When CsNaReS4 [P21/m] is calculated with r2SCAN+rVV10, the sizes of spin moments (with spin-orbit coupling, Re) is 0.44 μB and the net spin moment (with spin-orbit coupling) is 0.97 μB per formula unit.

When AlMnIr2 [P4/mmm, no. 123] is calculated with DFT (r2SCAN), the sizes of spin moments (with spin-orbit coupling, Mn) is 3.62 μB.

We ran DFT (r2SCAN) on Ni3U3Sb4 [I-43d, no. 220] and found that its sizes of spin moments (with spin-orbit coupling, U) is 1.89 μB, its sizes of spin moments (with spin-orbit coupling, Ni) is 0.18 μB and its net spin moment (with spin-orbit coupling) is 5.68 μB per formula unit.

We ran r2SCAN+U on CrTl2LiF6 [Fm-3m, no. 225] and found that its sizes of spin moments (with spin-orbit coupling, Cr) is 2.43 μB and its net spin moment (with spin-orbit coupling) is 3.00 μB per formula unit.

When Au3Pd6V [P2_1/m, no. 11] is calculated with DFT (r2SCAN), the sizes of spin moments (with spin-orbit coupling, V) is 1.45 μB and the net spin moment (with spin-orbit coupling) is 1.63 μB per formula unit.

When CoPuSb [F-43m, no. 216] is calculated with DFT (r2SCAN), the sizes of spin moments (with spin-orbit coupling, Pu) is 4.45 μB, the sizes of spin moments (with spin-orbit coupling, Co) is 1.22 μB and the net spin moment (with spin-orbit coupling) is 3.87 μB per formula unit.

We ran r2SCAN+rVV10 on UCa2Cs3S6 [C2/m, no. 12] and found that its sizes of spin moments (with spin-orbit coupling, U) is 1.10 μB and its net spin moment (with spin-orbit coupling) is 0.93 μB per formula unit.

We ran DFT (r2SCAN) on Pt3Ni13 [Amm2, no. 38] and found that its sizes of spin moments (with spin-orbit coupling, Ni) is 0.88 μB, its sizes of spin moments (with spin-orbit coupling, Pt) is 0.36 μB and its net spin moment (with spin-orbit coupling) is 11.49 μB per formula unit.

When PtMn2Nb [P4/mmm, no. 123] is calculated with DFT (r2SCAN), the sizes of spin moments (with spin-orbit coupling, Nb) is 1.26 μB, the sizes of spin moments (with spin-orbit coupling, Mn) is 3.33 μB and the net spin moment (with spin-orbit coupling) is 4.97 μB per formula unit.

When Au2TiMg [Pmmm, no. 47] is calculated with DFT (r2SCAN), the sizes of spin moments (with spin-orbit coupling, Ti) is 0.75 μB and the net spin moment (with spin-orbit coupling) is 0.95 μB per formula unit.

When BaScPuO6 [P-31c] is calculated with DFT (r2SCAN), the sizes of spin moments (with spin-orbit coupling, Pu) is 1.06 μB and the net spin moment (with spin-orbit coupling) is 0.96 μB per formula unit.

We ran DFT (r2SCAN) on Cu2MnGeTe2S2 [C2] and found that its sizes of spin moments (with spin-orbit coupling, Mn) is 4.16 μB.